Computed values

Q: What does r²SCAN give for Sc2RhIr [P4/mmm]?
A: The formation energy is -1.11 eV/atom.

Task: estimate the HSE06 result for Ca3C3Te [No. 187].
Answer: calculated bandgap 1.43 eV